{"formula": "alpha-cristobalite SiO2 (101) surface, single silanol coverage 4.9 /nm²", "case": "reaction O-SiMe3* + SiH2(NEt2)2 → O-SiH2(NEt2)* + SiMe3(NEt2) (inhibitor's displacement; following O-H* + SiMe3(NMe2) → O-SiMe3* + HNMe2; the grafted Si is bonded to one O of the surface), A = 1.63 nm² per surface cell", "xc": "r²SCAN+rVV10", "remark": "not checked against measurements", "reactant adsorption energy (negative if bound) [eV]": -1.02, "energy of reaction between isolated reactants and isolated products [eV]": -0.06, "product-complex energy relative to the separated reactants (products adsorbed, not yet desorbed) [eV]": -0.61, "ΔE_des of the gaseous product [eV]": 0.55}
{"formula": "isolated neutral Na–Pb atom pair", "case": "lowest-lying state found, measured from the free-atom dissociation limit", "xc": "scalar-relativistic ωB97M-V", "remark": "not checked against measurements", "pair potential V(r) at r = 0.6 Å [eV]": 770.2, "pair potential V(r) at r = 0.7 Å [eV]": 459.3, "pair potential V(r) at r = 0.8 Å [eV]": 288.8}
{"formula": "loss of one I atom from adsorbed SiI4 to the surface, forming SiI3* and I*, on Si-terminated TiSi2 (C54) (111)", "xc": "harmonic transition-state theory on optB88-vdW//rev-vdW-DF2", "remark": "the same calculation in rev-vdW-DF2 missed its lab check on barriers; the saddle is mainly another motion than the bond's breaking", "lg(k_fwd/s⁻¹) at 200 °C": 11.8, "lg(k_fwd/s⁻¹) at 300 °C": 12.0, "lg(k_fwd/s⁻¹) at 400 °C": 12.1, "300 °C reverse rate constant per site at unit coverages, log10(k/s⁻¹)": 0.8, "log10 of the reactive sticking coefficient at 300 °C": 0.0}
{"formula": "monoclinic ZrO2", "sg": "#14", "case": "interstitial Cu (Cu_i), in the lowest-energy configuration along its migration path", "xc": "r²SCAN", "remark": "a rival form or path lies close; the supercell may bias an open shell's anisotropy; not checked against measurements", "lowest principal value of the elastic dipole tensor for q = +2, E_F = E_VBM (positive = expansive) [eV]": 1.0, "middle principal elastic dipole moment at charge +2, Fermi level at VBM (sign convention: positive expands the crystal) [eV]": 8.8, "highest principal component of the elastic dipole tensor, P_max (charge state +2, Fermi level at the valence band maximum, positive for expansion of the host) [eV]": 12.4}
{"formula": "isolated neutral He–V atom pair", "case": "lowest-lying state found, measured from the free-atom dissociation limit", "xc": "scalar-relativistic MP2", "remark": "not checked against measurements", "pair potential V(r) at r = 0.7 Å [eV]": 47.49, "pair potential V(r) at r = 0.8 Å [eV]": 30.64, "pair potential V(r) at r = 0.9 Å [eV]": 19.82, "pair potential V(r) at r = 1 Å [eV]": 12.75, "pair potential V(r) at r = 1.1 Å [eV]": 8.116, "pair potential V(r) at r = 1.2 Å [eV]": 5.040}
{"formula": "Al(N(CH3)2)2Cl* → Al(N(CH3)2)Cl* + N(CH3)2* on the Al/Ir-terminated IrAl(110) surface", "xc": "optB88-vdW//rev-vdW-DF2", "remark": "this method puts whole depositions too far uphill", "reaction energy at infinite separation of the adsorbed species [eV]": 0.23}
{"formula": "Si-for-Al substitution at the (21-30) 180° domain wall of wurtzite-structure AlN", "case": "IDB*, 1 kink/2½ cells, kinks shift with the DW step, ε_biaxial = -2% ⊥ polar axis, q = +1, 1 defect/81 Å² of DW", "xc": "HSE06 on r²SCAN+rVV10 geometries", "remark": "not checked against measurements; uncorrected for its images' field, which can attract the wall", "E_b (wall step through the defect, easier direction) [eV]": 1.835, "domain-wall step barrier through the defect, harder direction [eV]": 1.835, "overall barrier to wall passage through the defect, lower-barrier direction [eV]": 1.835, "maximum cumulative energy rise as the domain wall passes the defect, harder direction [eV]": 1.868}
{"formula": "electron-attachment-induced fragmentation of vapor-phase CF2I into CFI⁻ and neutral F", "xc": "CCSD(T)//ωB97X-D3(BJ)", "remark": "not checked against measurements", "thermodynamic threshold (T = 0 K) [eV]": 2.51}
{"formula": "fcc Au", "case": "Au vacancy (V_Au) diffusion, path: a nearest-neighbour hop", "xc": "r²SCAN", "remark": "the same calculation in PBEsol missed its lab check", "lowest principal value of the migration dipole tensor, P_saddle − ⟨P_ground⟩ with the ground state averaged over its orientations (positive when it dilates the lattice) [eV]": 0.8, "middle principal value of the elastic dipole difference between the transition state and the orientational average of the ground state, positive for expansion [eV]": 1.6, "ΔP_max, largest principal elastic dipole of the transition state after subtracting the orientation-averaged ground-state dipole (positive for dilatation of the crystal) [eV]": 5.5}
{"formula": "Zr-doped ZnO (P63mc, 2.08% of Zn sites substituted, 8.8×10²⁰ cm⁻³)", "case": "neutral dopants on a regular lattice, r2SCAN cell of the dopant-free crystal, SOC off", "xc": "TASK on r²SCAN geometries", "remark": "the same calculation in HSE06 missed its lab check", "optical band gap widening of the undoped host with the same number of electrons in the rigid-band model [eV]": 1.584, "rigid-band conductivity effective mass of the pure host at the same free-electron density [m_0]": 0.506, "unscreened intraband plasma energy ħω_p of the dopant-free host with the Fermi level rigidly shifted to the same electron density [eV]": 2.19}
{"formula": "dissociative electron attachment to gas-phase SiH(SH) forming SH⁻ and SiH", "xc": "B2GP-PLYP-D3(BJ)//ωB97X-D3(BJ)", "remark": "not checked against measurements", "thermodynamic threshold (T = 0 K) [eV]": 1.57}
{"formula": "intermediate in the aqueous oxidation of the Ge-Ge bond of Ge(GeH3)F2-GeH3 (a cluster model of germanium) by H2O2", "case": "3 further explicit waters, etchant at 1 mol/L, multistep oxidation; at this point: adduct", "xc": "B3LYP-D4/C-PCM", "r(Ge–Ge_leaving) [Å]": 2.445, "Ge-O bond length (entering group) [Å]": 1.921, "angle between the newly bound group and the leaving group at the reaction center [deg]": 114}
{"formula": "the gas-phase dissociative ionization e⁻ + WHCl4 → WHCl3 + Cl⁺ + 2 e⁻", "xc": "ωB97M-V//ωB97X-D3(BJ)", "remark": "not checked against measurements", "thermodynamic threshold (T = 0 K) [eV]": 15.79}
{"formula": "Fe(CO)4⁺ + F + 2e⁻ channel in electron ionization of gaseous FeF(CO)4", "xc": "B2GP-PLYP-D3(BJ)//ωB97X-D3(BJ)", "remark": "not checked against measurements; a ground state's spin is unsure", "thermodynamic threshold (T = 0 K) [eV]": 11.32}
{"formula": "Mo(110) with adsorbed MoO2(C2H5)I", "xc": "rev-vdW-DF2", "remark": "this method missed its lab check", "formation energy relative to Mo(s), CH4(g), HI(g), H2O(g) and H2(g) [eV]": -3.65}
{"formula": "gaseous ZnEt(thf)", "case": "name: ethyl(tetrahydrofuran)zinc", "xc": "ωB97M-V//ωB97X-D3(BJ)", "remark": "not checked against measurements", "adiabatic ionization energy (AIE) [eV]": 4.84}
{"formula": "Cu(111) with adsorbed CFO", "xc": "rev-vdW-DF2", "shortest interfacial O–Cu bond, adsorbate O to surface Cu [Å]": 2.16, "shortest interfacial C–Cu bond, adsorbate C to surface Cu [Å]": 1.93, "intramolecular O–C bond length of the adsorbed species [Å]": 1.23, "intramolecular C–F bond length of the adsorbed species [Å]": 1.36}
{"formula": "fragmentation of an isolated TaCl3(NH2) molecule into TaCl3⁻ and NH2 upon electron attachment", "xc": "B2GP-PLYP-D3(BJ)//ωB97X-D3(BJ)", "remark": "not checked against measurements; a ground state's spin is unsure", "thermodynamic threshold (T = 0 K) [eV]": 2.87}
{"formula": "gas-phase dissociative ionization e⁻ + TaMe5 → TaMe4 + CH3⁺ + 2 e⁻", "xc": "ωB97M-V//ωB97X-D3(BJ)", "remark": "not checked against measurements; a structure keeps a stray imaginary mode", "thermodynamic threshold (T = 0 K) [eV]": 12.09}
{"formula": "shorted capacitor of wurtzite Al0.67Sc0.33N (0001) on Pt(111) and under Ti-ended TiN(111)", "case": "8 cation planes thick, ordered alloy with zigzag chains of the rarer cation, fcc Pt and rock-salt TiN strained to fit the film, abrupt single-domain model", "xc": "r²SCAN+rVV10", "remark": "not checked against measurements; the top electrode is strained by up to 5.6%", "difference in average electron barrier height of the two interfaces (polarization up minus down) [eV]": 0.34, "areal energy difference ΔE/A (polarised up minus polarised down) [J/m²]": 2.90, "first-order estimate of the voltage applied to the top electrode for equal stability of both polarities [V]": -1.29}
{"formula": "Si0.5Ge0.5(100)-(2×1) slab whose dimer atoms each carry one H", "case": "reacted ZnEt2 (split into C2H5Zn (on Ge) and C2H5 (on Si)), surface coverage 0.82 nm⁻²", "xc": "r²SCAN on r²SCAN+rVV10 geometries", "remark": "one random arrangement of the alloy; other products may be lower", "ΔVL on adsorption with respect to the adsorbate-free substrate [eV]": -0.37}
{"formula": "the gas-phase reaction Al(CH3CH(CH3)O)(CH3)2 + SiH(OSiH3)3 → Al(Si(OSiH3)3)(CH3)2 + CH3CH(CH3)OH", "case": "second reactant: a molecular model of a hydride; surface modeled: silica", "xc": "ωB97X-D3(BJ)", "remark": "the new group bends back onto the metal, which a surface may not allow", "entropy of reaction at 298 K and 1 bar [J/(mol K)]": -5.9, "ZPE contribution to the enthalpy of reaction [kJ/mol]": 4.1}
{"formula": "adsorbed CH3N on Ni/Si-terminated NiSi(111)", "xc": "optB88-vdW//rev-vdW-DF2", "remark": "the same calculation in rev-vdW-DF2 missed its lab check", "ΔE_f (vs. CH4(g), NH3(g), H2(g)) [eV]": 0.03}
{"formula": "one Ti atom on free-standing monolayer 1H-MoS2 with Re in place of one Mo", "case": "where it lands, in a periodic sheet of 81 atoms", "xc": "HSE06+rVV10 on r²SCAN+rVV10 geometries", "ε_HOMO relative to E_vac on the atom's side [eV]": -4.94, "E_LUMO − E_vac (atom side) [eV]": -4.01}
{"formula": "the reaction cyclo[CH(O)CHCH2CH2CHCH]* → cyclo[CH(O)CHCH2CHCHCH]* + H* on Ir(111)", "xc": "rev-vdW-DF2", "remark": "this method missed its lab check", "energy barrier for the surface reaction from the adsorbed initial state [eV]": 0.24}
{"formula": "aqueous conversion of [Al(HO2)2(H2O)4]⁺ (octahedral, singlet, ligand bound by 2 O, protonated at O ×2) to [Al(HO2)2(H2O)3]⁺ (trigonal bipyramidal, singlet, ligand bound by 2 O, protonated at O ×2)", "case": "balanced by liquid water; ligand, in any protonation state: peroxide", "xc": "ωB97M-V/SMD//B3LYP-D4 with no outer waters", "remark": "not checked against measurements", "ΔG°(25 °C) [kJ/mol]": 16.9}
{"formula": "cubic Y2O3", "sg": "Ia-3", "case": "interstitial H next to interstitial O, charge -1", "xc": "r²SCAN", "net atomic charge from Bader analysis for one Y atom 4.6 Å from the center of the defect [e]": 2.19, "net atomic charge from Bader analysis for one Y atom 4.7 Å from the center of the defect [e]": 2.20, "net atomic charge from Bader analysis for one Y atom 4.8 Å from the center of the defect [e]": 2.20}
{"formula": "amorphous HfO2 with a surface OH density of 6.7 nm⁻²", "case": "surface Hf atom (bonded to 6 O, and to O of the adsorbate; 3.0 Å below the adsorbate-free surface's top heavy atom) beside intact adsorbed BuOH, surface coverage 0.84 nm⁻²", "xc": "HSE06 ΔSCF on r²SCAN+rVV10 geometries", "remark": "its lab check passed, but had no case like this; one small patch, and a learned potential made the glass; less sure for a transition metal in a compound", "ΔE_B(Hf 4f7/2) relative to the substrate line [eV]": 0.46}
{"formula": "diamond cubic Si", "case": "N–Sn defect pair (N_i–Sn_Si), charge 0, Cs symmetry, local vibrational mode: the highest of 3", "xc": "r²SCAN", "wave number within the harmonic approximation [1/cm]": 913, "harmonic mode frequency ω (64-site supercell, Brillouin zone sampled at one point) [1/cm]": 928, "harmonic wavenumber after ¹⁴N → ¹⁵N isotopic substitution at the defect N atom [1/cm]": 889}
{"formula": "H-covered Ge(110) surface, apart from the reacting sites", "case": "reaction Br* + H* → HBr(g) (recombinative desorption) at two bonded surface atoms (Ge-Br and Ge-H), A = 1.36 nm² per surface cell", "xc": "transition-state theory on HSE06-D3(BJ)//r²SCAN+rVV10 with a ωB97M-V cluster correction", "remark": "r2SCAN+rVV10 missed its lab check on barriers; the products lie above the transition state", "log10 of the rate constant in s⁻¹ at 300 °C": -5.3, "log10 of the rate constant in s⁻¹ at 400 °C": -2.5, "log10 of the rate constant in s⁻¹ at 500 °C": -0.5}
{"formula": "amorphous SiO2 between W(110) electrodes with 1.8 more O per nm²", "case": "Si atom (bonded to 4 O at 1.59 to 1.66 Å; 3.0 Å into the amorphous SiO2 from the electrode's outer plane) in a stack", "xc": "r²SCAN", "remark": "one small model of the interface; the stack has a lower, rebuilt form", "topological (Bader) charge of Si in the ground state [e]": 3.36, "number of screening electrons drawn onto the core-hole atom in states within roughly 1 eV of the Fermi energy": 0.02}
{"formula": "reaction SiF* → F* + Si* on Si-terminated MnP-type RhSi(011) (axes b < a < c)", "xc": "rev-vdW-DF2", "remark": "this method missed its lab check", "energy barrier for the surface reaction from the adsorbed initial state [eV]": 0.62}